We ran PBEsol at r²SCAN's lattice on As-site Te complexed with As-site C in CuAu-I ordered InGaAs₂ (In and Ga in alternate (001) planes (the real alloy is mostly random), charge 0, Cs symmetry, local vibrational mode: the 2nd highest of 3, mainly a stretch of Ga-C) and found that its harmonic frequency calculated in the 64-atom host supercell with one k-point is 542 cm-1.

We ran detailed balance with unit sticking on rev-vdW-DF2 on surface-bound Al(CH₂CHCH₂)I₂ on aluminum-terminated NiAl(100) (remark: this method missed its lab check on binding energies) and found that its log10 k_des (s⁻¹) at 200 °C is -20.2, its log10 k_des (s⁻¹) at 300 °C is -13.3 and its log10 k_des (s⁻¹) at 400 °C is -8.4.

We ran HSE06 on r²SCAN geometries on an In atom (bonded to 6 O; 4.00 Å from the defect) at an O vacancy holding one H (charge -1; as H on metal; the missing O was bonded to 1 In and 2 Ga; nearest metals Ga at 1.7 Å, Ga at 1.9 Å, In at 2.2 Å, In at 3.2 Å and Ga at 3.5 Å) in amorphous In-Ga mixed oxide with a molar In-to-Ga ratio of 1:2 (remark: such values missed their lab check, which had only other elements; a learned potential made the glass; the structure isn't a minimum in HSE06; metals trap two of the electrons, and in HSE06 such forms are almost never as stable as charge +1) and found that its ¹¹⁵In quadrupole coupling C_Q (eQV_zz/h) is 127 MHz.

We ran RPBE//rev-vdW-DF2 on the surface reaction SiH₄_ad → SiH₃_ad + H_ad on Si-terminated WSi₂(112) (tetragonal phase) in the presence of 14.5 coadsorbed O per nm² (supercell area of 1.24 nm²) (remark: the surface itself rearranges; the layer rearranges into a lower form than its reference; the layer has a lower arrangement that the search missed; the barrier may be too high, as the path starts above the reactants' lowest state; the layer rearranges into a higher form than its reference, and a lower one may exist; may include a further rebuilding of the surface) and found that its reverse activation energy relative to the separately adsorbed products is 2.36 eV.

We ran r²SCAN+rVV10 on the etch step *Ir + *OH + HCl(g) → *Ir-Cl + H2O(g) (HCl turning OH into H2O; once the site has reacted with 1 HCl) on clean IrO₂(110) (1.20 nm² supercell) (remark: not checked against measurements; other bonds change too) and found that its reaction energy from the separated reactants to the separated products, at the best site found is -0.24 eV.

We ran r²SCAN molecular dynamics on the recoil ejection of O from the surface of surface-chlorinated monoclinic HfO₂(1̄11), Cl coverage 2.3 terminal + 6.9 bridging per nm² (13.65 eV O recoil perpendicular to and away from the surface, site 3.14 Å below the outermost atom, 4 O–Hf surface bonds, cell area 1.31 nm², 0 K, one run) and found that its height gained by the oxygen atom after 40.7 fs is 3.55 Å, its height gained by the oxygen atom after 49.42 fs is 4.08 Å, its height gained by the oxygen atom after 57.36 fs is 4.52 Å, its height gained by the oxygen atom after 67.59 fs is 5.04 Å, its height gained by the oxygen atom after 77.73 fs is 5.56 Å and its height gained by the oxygen atom after 87.86 fs is 6.08 Å.

We ran r²SCAN on r²SCAN+rVV10 geometries on a surface Sn atom (bonded to 5 O, and to F of the adsorbate; 1.5 Å below the adsorbate-free surface's top heavy atom) beside reacted MoF6 (split into F5Mo (on O and Sn) and F (on Sn)) on bare (110) surface of rutile SnO₂ (adsorbed at an areal density of 0.78/nm²) (remark: other products may be lower; less sure, as electrons probably drifted into a level that the hole pulls down) and found that its Bader charge on Sn in the core-hole state, including the charge of the hole is 2.88 e.

When Cu diffusion by exchange with a vacancy in AuAl₂ [Fm3̄m] (Al sublattice, paired with V_Al, rich limits at the elemental references or the onset of spontaneous vacancy formation, other compounds not considered) is calculated with DFT (r2SCAN) (remark: this method missed its lab check; an upper bound; diffusion in real samples may be far faster), the activation energy of diffusion with equilibrium vacancies, Au-rich is 2.17 eV and the activation energy of diffusion with equilibrium vacancies, Al-rich is 2.89 eV.

When the removal of one surface atom as NbF5(g) on initially bare NbN(100), after replacing 10.3 N per nm² by 3 F each (0.78 nm² cell) is calculated with RPBE//r²SCAN+rVV10 (remark: not checked against measurements; a rebuilt layer, which a real surface needn't reach; an upper bound; the slab may be too thin), the minimum removal energy over the sites sampled, any ligands coming from the surface is 1.68 eV.

When Sn [I4₁/amd] (β-Sn structure, shear on the (010) plane in the [001] direction, all other stress components relaxed) is calculated with DFT (r2SCAN), the minimum phonon frequency over q-points commensurate with a small supercell at a shear strain of 7% (excluding acoustic modes at Γ, imaginary given as negative) is 0.97 THz.

When an extra Ag atom in amorphous Si3N4 (Fermi level at mid-gap) is calculated with DD-PBE0 on r²SCAN geometries (remark: not checked against measurements; a learned potential made the glass; the guest binds to a flaw of the glass in some cells), the thermodynamically stable charge state is 1 e.

When chlorine trapped by the aluminum vacancy in TiAlN₂ [I4₁/amd] (Cl with 6 N, 3 Ti, 1 Al neighbours, one Ti relocated from its own site to a site of Al, energy includes forming the vacancy, μ(Cl) from Cl₂(g), μ(Al) of the removed atom from pure Al) is calculated with PBEsol on rescaled r²SCAN geometries (remark: not checked against measurements), the energy of solution ΔE_sol (ZPE not included) is 6.86 eV and the solution energy E_sol with r²SCAN ZPE is 6.91 eV.

When the Si interstitial in Mg₃CdTe₄ [P4̄3m] (chemically ordered alloy) is calculated with r²SCAN+rVV10 with HSE06 band edges (remark: a lower state may be missing; such peaks were too low in GaN), the PL peak position for radiative hole capture by the 0 charge state is 1.05 eV.

We ran DFT (r2SCAN) on a (1 0 1)-oriented surface of TiSi [Pnma] (FeB-type structure, axes b < c < a, 15.8 Å slab, relaxed in the 1×1 cell, cut between atomic planes 0.38 Å apart, with Ti outermost on both sides, for the outermost Si atom) (remark: r2SCAN probably overstates the clean faces' magnetism) and found that its vertical shift from the bulk lattice site (positive towards the vacuum) is 1.55 Å, its in-plane shift Δr∥ from the bulk lattice site is 2.14 Å, its Bader charge is -0.84 e and its shortest Si-Si interatomic distance is 2.315 Å.

When a hydroxyl's O at two interstitial H from a split H2 (charge 0) in amorphous In-Zn mixed oxide with a molar In-to-Zn ratio of 2:1 is calculated with DFT (r2SCAN) (remark: such values missed their lab check; a learned potential made the glass), the site-averaged magnitude of C_Q for ¹⁷O (4 sites) is 4.22 MHz, the 4-site minimum of the magnitude of C_Q = eQV_zz/h for O-17 is 2.58 MHz, the largest absolute ¹⁷O NQCC (C_Q) of 4 oxygen sites is 5.22 MHz and the site-to-site variation in the absolute ¹⁷O quadrupole coupling constant C_Q (1σ, 4 sites) is 1.19 MHz.

We ran HSE06 ΔSCF on r²SCAN geometries on Zr-site Si complexed with Zr-site Ge in monoclinic ZrO₂ [P2₁/c] (charge 0, atom: O with 1 Si at 1.67 Å and 2 Zr at 2.34 to 2.38 Å, 1.7 Å from the defect) (remark: such values missed their lab check) and found that its ΔEB(O 1s) relative to the same site in the perfect lattice is 0.21 eV and its O 1s core-level binding energy shift relative to the average over O sites in the perfect crystal is 0.45 eV.

We ran DFT (PBEsol) on the band of the Si-Cl stretch of Cl bonded to Si (2 modes per cell) at the reacting site after the step SiH2Cl2(g) → SiH2Cl* + Cl* (at two bonded surface atoms (bare Si and bare Ge)) on Si(110) covered with hydrogen except at the reacting site (1.3 nm² surface cell) (remark: not checked against measurements; the product may have lower forms; rough, from few k-points) and found that its in-plane IR intensity per cell (x + y) is 92 km/mol.

When the gas-phase protolysis ScCp2Cl + CH3CH2OH → Sc(CH3CH2O)Cp2 + HCl is calculated with PBE0-D3(BJ)//ωB97X-D3(BJ) (remark: the same calculation in ωB97M-V missed its lab check on transition metals' reaction enthalpies), the H(products) − H(reactants) at 298 K is 54.9 kJ mol⁻¹.

When the breaking of the Si-N bond by F⁻(aq) in silicon nitride modeled as the cluster SiF₃-N(SiH₃)₂ (2 extra explicit H2O, [etchant] = 1 M, associative pathway) is calculated with LC-ωPBE-D3(BJ)/SMD//B3LYP-D4 (remark: this method missed its lab check; the change with temperature is unreliable; ωB97M-V's Si-N barriers are far below those from measured etch rates), the log10 of the per-bond transition state theory rate in s⁻¹ at 80 °C in 1 M etchant is 5.0.

When Pd-doped Ru(0001)/bcc Ta(110) coincidence interface (0.76 nm² of interface per solute atom, supercell with 6:5 surface cells, rotation angle 19.5°, in-plane strains in Ta of 0.2% and -1.8%) is calculated with DFT (r2SCAN) (remark: this method missed its lab check; an idealized interface, with no sites tried inside the Ta; the conductor would break within itself first), the change in ideal work of separation per segregant atom, Rice-Wang thermodynamic model, segregant on the Ru fracture surface (negative if embrittling) is -0.39 eV and the segregation-induced change in ideal work of fracture per unit area, solute ending up on the Ru fracture surface is -0.08 J/m^2.

When one O atom on free-standing graphene with a V6 pore whose 6 edge carbons are each capped by one F is calculated with r²SCAN+rVV10 (remark: not checked against measurements; roughly relaxed, and needn't be a minimum or a saddle), the energy relative to the free atom held at the neck of the widest channel is 1.66 eV.

We ran r²SCAN ΔSCF on a Zn atom (neighbours O at 1.89, 1.96, 1.97 and 2.10 Å; nearest metal Zn at 2.88 Å) in amorphous oxide with a metal composition of In:Ga:Zn = 1:3:6 (quenched structure 8, no defects) (remark: not checked against measurements; a learned potential made the glass) and found that its Zn 2p XPS binding energy shift vs. the mean over Zn atoms in the defect-free film is -0.52 eV.

We ran DFT (PBEsol) on Cl diffusion along the fcc Ir Σ3[11̄0](111) STGB (remark: the same calculation in r2SCAN missed its lab check) and found that its E(substitutional Cl) − E(most stable Cl state there) is 0.22 eV and its E(Cl_Ir + V_Ir pair) − E(most stable Cl state there) is 0.00 eV.

We ran PBEsol on rescaled r²SCAN geometries on boron trapped by the tantalum vacancy in TaN [P6̄2m] (lowest in energy of the symmetry-distinct Ta sites, B–N coordination number 2) (remark: not checked against measurements; includes the vacancy's move to another kind of site) and found that its ZPE-uncorrected E_bind(B_i–vacancy) with attraction taken as positive is 2.66 eV and its zero-point-corrected vacancy binding energy E_bind of interstitial B (ZPE from r2SCAN, positive when binding is favorable) is 2.68 eV.